Calculated properties

compound  case  method  remark  result
O2 adsorbed on chlorinated α-Al2O3(0001), with 5.1 terminal Cl and 5.1 bridging OH per nm²  coverage 0.73 per nm², intact  ωB97M-V//r2SCAN+rVV10  not checked against measurements  adsorption energy, negative when adsorption is favourable -0.08 eV
NH$_{2}$ adsorbed on a bare GaP(110) slab  coverage 0.80 per nm², intact  r2SCAN+rVV10  this method missed its lab check  adsorption energy, negative when adsorption is favourable -1.76 eV
TiF4 adsorbed on Al-terminated γ-TiAl(110) precovered with 3.7 CH3CH(CH2)CH3 per nm²  1.37 nm² cell  rev-vdW-DF2  this method missed its lab check on clean surfaces; the surface itself rearranges; may include a further rebuilding of the surface  surface binding energy of the adsorbate, E$_{b}$ (negative if bound) -1.79 eV; adsorption energy penalty vs. the clean surface (positive = weaker binding) 0.71 eV
Ru(EtCp)2 adsorbed on Ru(0001) precovered with 7.5 CO per nm²  1.59 nm² cell  optB88-vdW//rev-vdW-DF2  the same calculation in rev-vdW-DF2 missed its lab check on clean surfaces  surface binding energy of the adsorbate, E$_{b}$ (negative if bound) -1.85 eV; adsorption energy penalty vs. the clean surface (positive = weaker binding) -0.39 eV